the [Ge(H<sub>2</sub>PO<sub>4</sub>)<sub>2</sub>(OH)<sub>3</sub>]⁻ anion in water (trigonal bipyramidal, singlet, ligand bound by 2 phosphoryl O, protonated at phosphoryl O ×4; ligand, in any protonation state: phosphate) was studied in B3LYP-D4/C-PCM with no outer waters, where its O–H bond length for the most positively charged H equals 0.973 Å, its zero-point energy equals 316.0 kJ/mol and its number of atoms coordinated to Ge equals 5.
[Cu(C<sub>10</sub>H<sub>12</sub>N<sub>2</sub>O<sub>8</sub>)(OH)]³⁻(aq) (distorted octahedral, doublet, ligand bound by 2 amine N and 3 carboxyl O; ligand, in any protonation state: ethylenediaminetetraacetate) was studied in B3LYP-D4/C-PCM with no outer waters, where its O–H bond length for the most positively charged H equals 0.967 Å, its zero-point energy equals 651.6 kJ/mol and its number of atoms coordinated to Cu equals 6.
Within B3LYP-D4/C-PCM with no outer waters, aqueous [Mn(HNO3)(OH)(H2O)4]²⁺ (octahedral, quintet, ligand bound by 1 O, protonated at O; ligand, in any protonation state: nitrate) is found to have an O–H bond length for the most positively charged H of 0.975 Å, a zero-point energy of 367.9 kJ/mol and a number of atoms coordinated to Mn of 6.
Within B3LYP-D4/C-PCM with no outer waters, aqueous [Mn(C2H4NO2)(OH)(H2O)3] (distorted octahedral, sextet, ligand bound by 1 amine N and 1 carboxyl O; ligand, in any protonation state: glycinate) is found to have an O–H bond length for the most positively charged H of 0.971 Å, a zero-point energy of 398.4 kJ/mol and a number of atoms coordinated to Mn of 6.
Within B3LYP-D4/C-PCM with no outer waters, the water-solvated [Mn(C<sub>6</sub>H<sub>6</sub>O<sub>7</sub>)(H<sub>2</sub>O)<sub>3</sub>] complex (octahedral, sextet, ligand bound by 1 alcohol OH and 2 carboxyl O, protonated at carboxyl O and coordinated alcohol O; ligand, in any protonation state: citrate) is found to have an O–H bond length for the most positively charged H of 0.971 Å, a zero-point energy of 527.6 kJ/mol and a number of atoms coordinated to Mn of 6.
Within B3LYP-D4/C-PCM with no outer waters, the water-solvated [Ti(C<sub>6</sub>H<sub>13</sub>NO<sub>3</sub>)(OH)<sub>2</sub>] complex (distorted octahedral, singlet, ligand bound by 2 alcohol O, 1 alcohol OH and 1 amine N, protonated at coordinated alcohol O; ligand, in any protonation state: triethanolamine) is found to have an O–H bond length for the most positively charged H of 0.971 Å, a zero-point energy of 597.3 kJ/mol and a number of atoms coordinated to Ti of 6.
aqueous [V(H2PO4)(OH)(H2O)4]⁺ (octahedral, triplet, ligand bound by 1 phosphoryl O, protonated at phosphoryl O ×2; ligand, in any protonation state: phosphate) was studied in B3LYP-D4/C-PCM with no outer waters, where its O–H bond length for the most positively charged H equals 0.972 Å, its zero-point energy equals 400.3 kJ/mol and its number of atoms coordinated to V equals 6.